Relaxed structures from a DFT study of an ordered monolayer of the carboxylic acid C11H5F17O2 (R-COOH → RCOO* + ½ H2, R = 1H,1H,2H,2H-perfluorodecyl) on bare Co(0001)

They can include metastable forms, forms that only their symmetry keeps from distorting, and reference structures, such as a clean host or a free molecule. Many lattices were held, and may come from another functional. Learned potentials proposed many of the starting structures, and made any amorphous part.

A slab (22 C, 40 Co, 34 F, 8 H and 4 O atoms, net moment 66.5 μB), relaxed in rev-vdW-DF2 with the first 20 atoms held:
108
Lattice="1.2316 10.6666 0 -4.9267 0 0 0 0 42" pbc="T T F"
Co -2.463 1.422 1
Co 0 1.422 1
Co -3.695 3.555 1
Co -1.232 3.555 1
Co -2.463 5.689 1
Co 0 5.689 1
Co -3.695 7.822 1
Co -1.232 7.822 1
Co -2.463 9.955 1
Co 0 9.955 1
Co -3.695 0.711 3.001
Co -1.232 0.711 3.001
Co -2.463 2.844 3.001
Co 0 2.844 3.001
Co -3.695 4.978 3.001
Co -1.232 4.978 3.001
Co -2.463 7.111 3.001
Co 0 7.111 3.001
Co -3.695 9.244 3.001
Co -1.232 9.244 3.001
Co -2.445 1.414 5.036
Co -3.7 3.549 5.021
Co -1.211 3.554 5.035
Co -2.458 5.703 5.023
Co 0.003 5.694 5.011
Co -3.687 7.824 5.022
Co -2.452 9.954 5.039
Co -0.011 1.431 5.069
Co -1.247 7.843 5.058
Co -0.015 9.972 5.057
Co -3.684 0.707 6.935
Co -2.463 2.864 6.917
Co -3.691 4.976 6.928
Co -1.23 4.977 6.936
Co 0.003 7.094 6.917
Co -3.697 9.25 6.929
Co -2.484 7.081 7.023
Co -1.224 0.728 7.078
Co 0.029 2.872 7.064
Co -1.229 9.228 7.071
O -1.326 1.001 9.03
O -0.047 2.865 9.031
O -2.43 7.068 8.972
O -1.18 8.953 9.024
C -0.785 1.998 9.616
C -1.788 7.984 9.591
C -1.082 2.231 11.08
H -1.862 3.016 11.11
H -3.109 6.215 11.132
C -1.786 7.948 11.096
H -2.399 0.508 11.26
H -2.469 8.754 11.421
H -0.787 8.233 11.461
H -0.19 2.659 11.561
H -1.435 5.857 11.624
C -2.24 6.607 11.682
C -1.566 0.977 11.808
H -0.756 0.234 11.878
C -2.63 6.815 13.127
C -2.026 1.322 13.212
F -3.13 2.161 13.152
F -4.068 4.943 13.249
F -3.726 7.661 13.183
F -2.312 10.201 13.427
F -1.926 4.667 13.787
F -1.599 7.429 13.801
F -1.036 1.996 13.884
C -2.995 5.513 13.895
C -2.435 0.069 14.046
F -0.178 9.837 13.955
C -3.344 5.71 15.411
F 0.513 6.55 15.485
C -2.769 0.297 15.56
F -3.831 1.151 15.625
F 0.187 3.796 15.604
F -3.001 9.102 15.779
F -2.267 6.293 16.016
F -2.588 3.583 16.138
F -1.685 0.872 16.154
C -3.677 4.402 16.204
F -0.852 8.798 16.281
C -1.902 9.662 16.363
C -4.02 4.648 17.721
F -0.165 5.486 17.788
C -2.22 9.904 17.884
F -4.524 0.077 17.967
F -0.497 2.737 17.952
F -3.664 8.026 18.124
F -2.944 5.242 18.315
F -3.274 2.523 18.493
C -4.357 3.353 18.537
F -1.138 10.492 18.468
F -1.513 7.742 18.621
C -2.565 8.605 18.694
C 0.223 3.609 20.044
F -0.849 4.445 20.12
C -2.881 8.851 20.209
F -1.171 1.668 20.332
F 0.977 9.691 20.31
F 0.583 6.977 20.53
F -3.634 4.188 20.662
F -1.798 9.421 20.811
C -0.13 2.333 20.873
F -3.99 1.508 20.955
F -2.222 6.691 21.042
C -3.241 7.573 21.031
F -0.469 2.722 22.124
F -3.5 7.951 22.305

A slab (22 C, 40 Co, 34 F, 8 H and 4 O atoms, net moment 66.4 μB), relaxed in rev-vdW-DF2 with the first 20 atoms held:
108
Lattice="1.2316 10.6666 0 -4.9267 0 0 0 0 42" pbc="T T F"
Co -2.463 1.422 1
Co 0 1.422 1
Co -3.695 3.555 1
Co -1.232 3.555 1
Co -2.463 5.689 1
Co 0 5.689 1
Co -3.695 7.822 1
Co -1.232 7.822 1
Co -2.463 9.955 1
Co 0 9.955 1
Co -3.695 0.711 3.001
Co -1.232 0.711 3.001
Co -2.463 2.844 3.001
Co 0 2.844 3.001
Co -3.695 4.978 3.001
Co -1.232 4.978 3.001
Co -2.463 7.111 3.001
Co 0 7.111 3.001
Co -3.695 9.244 3.001
Co -1.232 9.244 3.001
Co -2.458 1.446 5.028
Co 0.003 1.425 5.011
Co -3.675 3.558 5.026
Co -0.01 5.686 5.031
Co -3.677 7.81 5.031
Co -2.442 9.958 5.03
Co -0.01 9.955 5.025
Co -1.245 3.576 5.065
Co -2.437 5.712 5.064
Co -1.243 7.838 5.071
Co -3.703 0.707 6.934
Co -1.215 0.722 6.935
Co 0.014 2.831 6.925
Co -3.685 4.977 6.923
Co 0 7.116 6.93
Co -3.702 9.265 6.914
Co -2.47 2.822 7.044
Co -1.197 4.973 7.076
Co -2.483 7.127 7.077
Co -1.211 9.276 7.064
O -2.432 2.881 9
O -1.105 4.713 9.039
O -2.657 7.423 9.037
O -1.316 9.245 9.027
C -1.775 3.789 9.615
C -2.11 8.427 9.609
C -2.475 8.75 11.04
H -3.282 9.507 10.979
C -1.842 3.812 11.123
H -3.043 1.992 11.186
H -3.774 7.026 11.332
H -2.605 4.575 11.367
H -0.889 4.188 11.521
H -1.617 9.243 11.52
H -1.379 1.777 11.787
C -2.234 2.471 11.759
C -2.947 7.542 11.847
H -2.122 6.824 11.973
F -3.856 3.515 13.126
F 0.401 8.796 13.11
C -2.716 2.722 13.174
C -3.418 7.972 13.224
F -4.164 0.863 13.358
F 0.066 6.129 13.535
F -2.033 0.578 13.92
F -1.759 3.421 13.872
F -2.434 8.697 13.855
C -3.087 1.444 13.989
F -2.725 5.917 14.136
C -3.798 6.764 14.136
C -3.445 1.706 15.496
F -4.49 2.582 15.524
C 0.757 7.081 15.625
F -0.315 7.922 15.618
F 1.202 10.553 15.78
F -0.642 5.173 15.941
F -2.36 2.278 16.092
F -3.104 7.712 16.199
C -3.845 0.445 16.342
F -1.586 10.219 16.296
F -3.422 4.997 16.503
C 0.417 5.821 16.505
C -4.162 0.772 17.851
F -0.276 1.653 17.882
C 0.064 6.153 18.003
F -1.008 6.993 18.014
F 0.482 9.63 18.189
F -1.348 4.257 18.347
F -3.064 1.354 18.413
F -3.792 6.783 18.567
F -2.307 9.291 18.696
C -3.324 10.197 18.727
F -4.128 4.063 18.897
C -0.278 4.903 18.892
C -3.625 10.536 20.228
F -0.955 0.766 20.284
C -0.622 5.244 20.384
F -1.693 6.086 20.415
F -0.216 8.714 20.625
F -3.747 0.419 20.802
F -2.02 3.323 20.792
F 0.449 5.859 20.967
C 0.887 9.318 21.117
F -3.041 8.418 21.206
C -0.974 4.016 21.287
F 0.088 3.193 21.413
F 0.606 9.778 22.359
F -1.307 4.48 22.515

A slab (22 C, 40 Co, 34 F, 8 H and 4 O atoms, net moment 66.4 μB), relaxed in rev-vdW-DF2 with the first 20 atoms held:
108
Lattice="1.2316 10.6666 0 -4.9267 0 0 0 0 42" pbc="T T F"
Co -2.463 1.422 1
Co 0 1.422 1
Co -3.695 3.555 1
Co -1.232 3.555 1
Co -2.463 5.689 1
Co 0 5.689 1
Co -3.695 7.822 1
Co -1.232 7.822 1
Co -2.463 9.955 1
Co 0 9.955 1
Co -3.695 0.711 3.001
Co -1.232 0.711 3.001
Co -2.463 2.844 3.001
Co 0 2.844 3.001
Co -3.695 4.978 3.001
Co -1.232 4.978 3.001
Co -2.463 7.111 3.001
Co 0 7.111 3.001
Co -3.695 9.244 3.001
Co -1.232 9.244 3.001
Co -2.483 1.42 5.03
Co -3.71 3.572 5.044
Co -1.22 3.551 5.02
Co -2.475 5.678 5.021
Co -3.709 7.823 5.038
Co -1.214 7.817 5.027
Co -2.462 9.972 5.038
Co 0.001 9.959 5.011
Co 0.021 1.437 5.059
Co 0.011 5.709 5.063
Co -1.256 0.685 6.91
Co -2.471 2.833 6.925
Co -1.233 4.995 6.922
Co -2.428 7.139 6.908
Co -3.688 9.244 6.943
Co -1.225 9.244 6.94
Co -0.031 2.846 7.021
Co -3.678 4.973 7.016
Co -3.699 0.688 7.085
Co 0.014 7.133 7.098
O -0.382 2.557 8.927
O -3.439 5.134 8.945
O -4.105 0.645 9.044
O 0.464 7.15 9.056
C 0.024 1.509 9.545
C -3.74 6.22 9.555
H -2.057 6.22 10.817
C -0.516 1.324 10.94
H -1.559 1.682 10.934
C -3.144 6.381 10.934
H 0.255 9.848 10.862
H -3.304 7.401 11.304
H -3.981 4.412 11.355
H -3.065 10.237 11.532
C 0.814 10.564 11.49
H 0.035 2.018 11.598
C -3.74 5.34 11.896
H 0.259 5.725 12.342
F -1.74 4.2 12.497
F -2.372 0.121 12.824
C 0.227 10.55 12.89
C -2.776 4.975 13.007
F -0.406 8.275 13.251
F -2.198 6.102 13.544
F -3.203 8.81 13.524
F -0.462 0.907 13.633
F -3.917 3.001 13.553
C 0.441 9.247 13.723
C -3.476 4.162 14.137
F 0.366 4.891 14.539
F -1.627 2.96 14.998
C 0.237 9.462 15.269
C -2.633 3.788 15.402
F -0.862 10.251 15.459
F -3.947 7.238 15.722
F -3.589 10.113 15.735
F -1.203 7.667 15.818
F -2.105 4.933 15.918
F -4.002 1.939 16.006
C 0.038 8.152 16.104
C -3.45 3.065 16.536
F -4.443 3.907 16.947
F -1.622 1.8 17.399
C 0.171 8.359 17.656
C -2.606 2.658 17.798
F -3.51 8.834 17.938
F -1.065 6.33 18.041
F -0.758 9.287 18.034
F -2.043 3.785 18.318
F -3.975 0.812 18.438
F -3.812 6.312 18.423
C -0.023 7.062 18.52
C -3.43 1.958 18.939
F -4.429 2.801 19.336
F -1.572 0.763 19.859
C -0.306 7.37 20.032
C -2.598 1.589 20.215
F -1.608 7.754 20.156
F 0.495 8.388 20.458
F -0.76 5.079 20.553
F -2.093 2.729 20.765
F -2.681 10.362 20.91
C -0.08 6.159 20.994
F -3.697 5.844 21.093
C -3.393 0.859 21.348
F -4.387 1.639 21.826
F -0.535 6.491 22.223
F -2.529 0.594 22.356

A slab (11 C, 24 Co, 17 F, 4 H and 2 O atoms, net moment 39.8 μB), relaxed in rev-vdW-DF2 with the first 12 atoms held:
58
Lattice="-1.2317 6.3999 0 -4.9267 0 0 0 0 42" pbc="T T F"
Co -4.927 1.422 1
Co -2.463 1.422 1
Co -3.695 3.555 1
Co -1.232 3.555 1
Co -4.927 5.689 1
Co -2.463 5.689 1
Co -3.695 0.711 3.001
Co -1.232 0.711 3.001
Co -4.927 2.844 3.001
Co -2.463 2.844 3.001
Co -3.695 4.978 3.001
Co -1.232 4.978 3.001
Co -4.922 1.436 5.038
Co -2.463 1.422 5.017
Co -1.215 3.547 5.037
Co -4.915 5.686 5.044
Co -2.472 5.677 5.035
Co -3.715 3.567 5.071
Co -1.224 0.709 6.94
Co -2.454 2.825 6.918
Co -1.221 4.989 6.941
Co -3.687 0.708 6.951
Co -4.941 2.828 7.08
Co -3.67 4.992 7.069
O -4.787 2.888 9.047
O -3.397 4.672 8.998
C -3.94 3.677 9.592
H -2.775 2.466 10.827
C -3.467 3.316 10.98
H -2.141 5.046 11.04
H -4.308 2.904 11.557
C -2.724 4.422 11.734
F -4.553 5.973 11.678
F -1.139 0.887 12.514
H -2.029 3.976 12.459
C -3.672 5.308 12.516
F -4.443 4.53 13.359
C -2.928 6.377 13.382
F -3.535 1.428 13.785
F -1.923 5.732 14.047
C -2.545 0.752 14.448
F -1.218 2.73 14.477
C -1.736 1.785 15.317
F -4.333 6.245 15.297
F -3.58 3.207 15.805
F -0.718 1.122 15.935
C -2.577 2.519 16.426
F -1.209 4.474 16.487
F -3.112 1.582 17.259
C -1.759 3.534 17.306
F -3.6 4.981 17.789
F -0.765 2.85 17.947
C -2.6 4.279 18.398
F -1.261 6.278 18.512
F -3.142 3.363 19.251
C -1.804 5.305 19.273
F -5.754 4.695 19.977
F -2.673 5.874 20.141

A slab (11 C, 24 Co, 17 F, 4 H and 2 O atoms, net moment 39.8 μB), relaxed in rev-vdW-DF2 with the first 12 atoms held:
58
Lattice="-1.2317 6.3999 0 -4.9267 0 0 0 0 42" pbc="T T F"
Co -4.927 1.422 1
Co -2.463 1.422 1
Co -3.695 3.555 1
Co -1.232 3.555 1
Co -4.927 5.689 1
Co -2.463 5.689 1
Co -3.695 0.711 3.001
Co -1.232 0.711 3.001
Co -4.927 2.844 3.001
Co -2.463 2.844 3.001
Co -3.695 4.978 3.001
Co -1.232 4.978 3.001
Co -2.459 1.416 5.033
Co -3.696 3.549 5.029
Co -1.221 3.551 5.04
Co -4.928 5.69 5.016
Co -2.462 5.703 5.033
Co -4.938 1.431 5.061
Co -3.722 0.69 6.945
Co -2.472 2.848 6.949
Co -3.694 4.99 6.938
Co -1.25 5.004 6.938
Co -1.25 0.725 7.047
Co -4.902 2.878 7.042
O -2.015 1.61 8.732
O -5.137 2.926 9.063
C -1.354 2.507 9.414
H -3.067 3.372 10.254
H -0.968 4.959 10.476
C -2.064 3.076 10.614
C -1.319 4.254 11.247
H -2.235 2.263 11.339
F -3.216 5.679 11.471
H -5.364 3.907 11.806
F -4.662 0.612 12.195
C -2.232 5.013 12.189
F -2.88 4.138 13.038
C -1.48 6.072 13.059
F -2.099 1.089 13.535
F -5.374 5.424 13.679
C -1.086 0.41 14.161
F -4.705 2.402 14.2
C -0.278 1.441 15.034
F -2.845 5.873 14.996
F -4.175 0.773 15.631
F -2.122 2.852 15.565
C -1.115 2.15 16.163
F -4.686 4.115 16.264
F -1.643 1.19 16.975
C -5.221 3.146 17.062
F -2.126 4.584 17.606
F -4.215 2.451 17.672
C -1.127 3.853 18.185
F -4.715 5.847 18.382
F -1.671 2.907 19.003
C -5.252 4.839 19.101
F -4.27 4.199 19.772
F -1.189 5.365 20

A slab (11 C, 24 Co, 17 F, 4 H and 2 O atoms, net moment 39.8 μB), relaxed in rev-vdW-DF2 with the first 12 atoms held:
58
Lattice="-1.2317 6.3999 0 -4.9267 0 0 0 0 42" pbc="T T F"
Co -4.927 1.422 1
Co -2.463 1.422 1
Co -3.695 3.555 1
Co -1.232 3.555 1
Co -4.927 5.689 1
Co -2.463 5.689 1
Co -3.695 0.711 3.001
Co -1.232 0.711 3.001
Co -4.927 2.844 3.001
Co -2.463 2.844 3.001
Co -3.695 4.978 3.001
Co -1.232 4.978 3.001
Co -4.928 1.438 5.039
Co -2.463 1.412 5.012
Co -3.709 3.544 5.034
Co -4.941 5.68 5.038
Co -2.449 5.675 5.037
Co -1.213 3.562 5.073
Co -3.692 0.696 6.943
Co -1.25 0.708 6.941
Co -2.48 2.822 6.922
Co -3.704 4.978 6.94
Co -4.92 2.819 7.08
Co -1.252 4.99 7.077
O -5.112 2.85 9.046
O -1.447 4.728 9.022
C -0.935 3.717 9.615
H -2.36 1.655 10.698
C -1.267 3.521 11.075
H -0.693 1.425 11.284
H -2.108 4.182 11.328
C -1.593 2.05 11.385
H -5.328 3.845 11.677
F -4.415 6.231 12.547
C -2.129 1.945 12.799
F -3.385 2.535 12.866
F -2.286 6.261 13.167
C -2.263 0.483 13.336
F -1.317 2.635 13.665
F -4.92 4.603 14.662
C -2.693 0.365 14.844
F -3.91 0.97 14.972
F -2.789 4.719 15.269
C -4.015 5.302 15.405
F -1.781 1.03 15.607
F -0.752 3.183 16.871
C -4.45 5.223 16.917
F -5.654 5.851 17.047
F -3.488 3.038 17.173
C -4.603 3.763 17.476
F -3.525 5.874 17.68
C -4.807 3.7 19.03
F -1.504 1.919 19.122
F -4.31 1.357 19.237
F -5.779 4.585 19.398
C -5.22 2.295 19.582
F -3.641 4.045 19.646
F -5.277 2.366 20.932

A slab (11 C, 28 Co, 17 F, 4 H and 2 O atoms, net moment 46.1 μB), relaxed in rev-vdW-DF2 with the first 14 atoms held:
62
Lattice="-6.1583 2.1333 0 -4.9267 -4.2666 0 0 0 42" pbc="T T F"
Co -7.39 -2.844 1
Co -4.927 -2.844 1
Co -8.622 -0.711 1
Co -6.158 -0.711 1
Co -3.695 -0.711 1
Co -1.232 -0.711 1
Co -4.927 1.422 1
Co -6.158 -3.555 3.001
Co -9.853 -1.422 3.001
Co -7.39 -1.422 3.001
Co -4.927 -1.422 3.001
Co -2.463 -1.422 3.001
Co -6.158 0.711 3.001
Co -3.695 0.711 3.001
Co -7.397 -2.82 5.043
Co -4.931 -2.843 5.02
Co -6.175 -0.718 5.047
Co -3.687 -0.716 5.039
Co -1.256 -0.714 5.041
Co -4.934 1.421 5.017
Co -8.606 -0.697 5.079
Co -6.155 -3.561 6.944
Co -9.883 -1.431 6.935
Co -6.149 0.718 6.944
Co -3.717 0.716 6.945
Co -4.935 -1.424 6.951
Co -7.385 -1.44 7.088
Co -2.478 -1.399 7.07
O -2.52 -1.547 9.02
O -7.562 -1.382 9.052
C -8.2 -0.435 9.622
H -9.46 -1.154 11.134
C -8.525 -0.562 11.091
F -5.425 -0.262 11.237
H -7.11 -2.182 11.446
H -2.612 -1.702 11.486
C -7.483 -1.278 11.951
C -6.289 -0.407 12.306
F -6.689 0.869 12.663
H -7.959 -1.587 12.892
F -5.046 -2.246 13.133
F -3.364 -0.021 13.061
C -5.494 -1.005 13.513
C -4.278 -0.185 14.068
F -6.388 -1.161 14.542
F -4.725 1.047 14.451
F -3.026 -2.052 14.857
F -1.441 0.199 14.974
C -3.548 -0.865 15.291
C -2.389 -0.017 15.931
F -7.826 -3.083 16.336
F -4.468 -1.112 16.266
F -10.599 -1.928 16.797
F -7.419 0.197 16.821
C -1.701 -0.693 17.177
C -0.482 0.107 17.754
F -5.819 -2.907 18.106
F -2.629 -0.821 18.171
F -5.51 0.359 18.748
C -5.967 1.602 19.016
F -9.844 -1.887 19.37
F -6.828 1.541 20.052

A slab (11 C, 28 Co, 17 F, 4 H and 2 O atoms, net moment 46.1 μB), relaxed in rev-vdW-DF2 with the first 14 atoms held:
62
Lattice="-6.1583 2.1333 0 -4.9267 -4.2666 0 0 0 42" pbc="T T F"
Co -7.39 -2.844 1
Co -4.927 -2.844 1
Co -8.622 -0.711 1
Co -6.158 -0.711 1
Co -3.695 -0.711 1
Co -1.232 -0.711 1
Co -4.927 1.422 1
Co -6.158 -3.555 3.001
Co -9.853 -1.422 3.001
Co -7.39 -1.422 3.001
Co -4.927 -1.422 3.001
Co -2.463 -1.422 3.001
Co -6.158 0.711 3.001
Co -3.695 0.711 3.001
Co -7.4 -2.828 5.034
Co -4.93 -2.822 5.036
Co -8.613 -0.715 5.04
Co -3.712 -0.714 5.039
Co -1.235 -0.703 5.019
Co -4.944 1.42 5.027
Co -6.154 -0.722 5.083
Co -6.171 -3.537 6.943
Co -9.865 -1.432 6.942
Co -2.478 -1.387 6.935
Co -3.69 0.741 6.949
Co -6.182 0.751 6.976
Co -7.409 -1.408 7.059
Co -4.889 -1.447 7.078
O -7.02 -0.29 8.727
O -4.961 -1.151 9.074
C -5.917 -0.397 9.421
H -1.11 -0.185 10.062
H -4.874 1.097 10.47
C -5.768 0.47 10.645
C -6.995 1.339 10.94
H -1.707 -1.419 11.197
H -5.516 -0.183 11.496
F -7.143 -2.517 11.587
F -4.501 -3.199 11.723
C -0.537 0.142 12.092
C -6.709 -3.332 12.611
F -2.775 0.031 12.877
F -6.176 1.563 13.155
F -8.186 -0.847 13.471
F -5.518 -1.511 13.578
C -6.468 -2.448 13.89
C -7.736 -1.699 14.444
F -8.704 -2.621 14.708
F -5.989 -3.248 14.883
F -3.067 -1.425 15.358
F -6.502 0.049 15.511
C -7.474 -0.873 15.762
C -8.738 -0.124 16.325
F -9.693 -1.051 16.633
F -7.033 -1.732 16.728
F -1.393 -0.428 17.321
F -4.135 0.142 17.294
C -2.306 -1.399 17.611
C -3.569 -0.683 18.203
F -4.49 -1.58 18.615
F -7.962 -0.068 18.593
F -3.175 0.054 19.266

A slab (11 C, 28 Co, 17 F, 4 H and 2 O atoms, net moment 46.1 μB), relaxed in rev-vdW-DF2 with the first 14 atoms held:
62
Lattice="-6.1583 2.1333 0 -4.9267 -4.2666 0 0 0 42" pbc="T T F"
Co -7.39 -2.844 1
Co -4.927 -2.844 1
Co -8.622 -0.711 1
Co -6.158 -0.711 1
Co -3.695 -0.711 1
Co -1.232 -0.711 1
Co -4.927 1.422 1
Co -6.158 -3.555 3.001
Co -9.853 -1.422 3.001
Co -7.39 -1.422 3.001
Co -4.927 -1.422 3.001
Co -2.463 -1.422 3.001
Co -6.158 0.711 3.001
Co -3.695 0.711 3.001
Co -7.394 -2.823 5.046
Co -4.923 -2.818 5.041
Co -8.604 -0.713 5.041
Co -3.711 -0.714 5.044
Co -1.237 -0.701 5.017
Co -4.93 1.43 5.019
Co -6.16 -0.732 5.081
Co -6.161 -3.563 6.947
Co -9.864 -1.423 6.944
Co -2.454 -1.402 6.945
Co -6.156 0.745 6.931
Co -3.696 0.724 6.952
Co -7.413 -1.415 7.079
Co -4.902 -1.423 7.085
O -7.288 -1.194 9.031
O -5.026 -1.235 9.04
C -6.157 -1.078 9.617
H -1.56 -1.347 10.685
C -6.142 -0.68 11.076
H -5.233 -0.08 11.237
C -7.405 0.095 11.484
H -6.026 -1.59 11.688
H -8.248 -0.586 11.679
F -2.704 0.344 12.28
F -6.166 1.88 12.447
C -7.128 0.918 12.724
C -2.227 -0.475 13.282
F -3.181 -1.419 13.548
F -6.618 0.119 13.726
F -6.016 -2.891 14.245
F -8.701 -2.334 14.187
C -1.992 0.399 14.565
C -3.279 1.093 15.146
F -4.208 0.135 15.424
F -1.459 -0.397 15.536
F -3.562 -2.919 16.065
F -6.993 -1.405 16.2
C -7.948 -2.344 16.461
C -9.219 -1.612 17.03
F -5.233 1.717 17.346
F -7.485 -3.196 17.423
F -4.627 -1.354 17.994
F -8.042 0.23 18.015
C -8.946 -0.747 18.311
C -4.053 -2.17 18.905
F -4.965 -3.072 19.325
F -8.434 -1.543 19.294
F -3.659 -1.426 19.963
